{"formula": "single layer Pb2SSe of SnS type (upper: Pb and S, lower: Pb and Se)", "case": "with no polar displacement, on its own relaxed lattice", "xc": "r²SCAN", "remark": "not checked against measurements", "energy relative to the polar form [meV per 4-atom cell]": 6.05}
{"formula": "SnS-structured monolayer PbSnSSe with Sn and S uppermost and Pb and Se lowermost", "case": "with no polar displacement, on its own relaxed lattice", "xc": "LDA", "remark": "not checked against measurements", "energy relative to the polar form [meV per 4-atom cell]": 22.67}
{"formula": "SnS-structured monolayer SnGeSeTe with Ge and Se uppermost and Sn and Te lowermost", "case": "nonpolar reference, at the polar phase's lattice", "xc": "LDA", "remark": "not checked against measurements; the gap closes away from the polar form, so it's sensitive to the k-mesh", "energy relative to the polar form [meV per 4-atom cell]": 166.05}
{"formula": "SnS-structured monolayer SnSiSSe with Si and Se uppermost and Sn and S lowermost", "case": "diagonally displaced polar state, full cell relaxation", "xc": "GGA-PBEsol", "remark": "not checked against measurements", "energy relative to the polar form [meV per 4-atom cell]": 14.26}
{"formula": "an SnS-type monolayer of SnSiSe2 (Si and Se above, Sn and Se below)", "case": "in a form with the polar displacement along the diagonal, on its own relaxed lattice", "xc": "LDA", "remark": "not checked against measurements", "energy relative to the polar form [meV per 4-atom cell]": 19.64}
{"formula": "monolayer SnSe in the SnS structure", "case": "at +1% biaxial strain, in a form that is relaxed from a start with the two planes slid opposite ways, and the metals close together between the chalcogens, on the polar form's lattice", "xc": "LDA", "remark": "not checked against measurements", "energy relative to the polar form [meV per 4-atom cell]": 337.98}